Calculated properties

Compound  Space group  Functional  Remark  HfRuI6–HfRuBr6 mixing energy (P-31m endmembers as reference) [meV/atom]
HfRuI4Br2  C2/m  PET-MAD-S 1.6+D3(BJ) (machine-learned potential)  doubtful: the cell and its end members may not have kept one structure  -2.165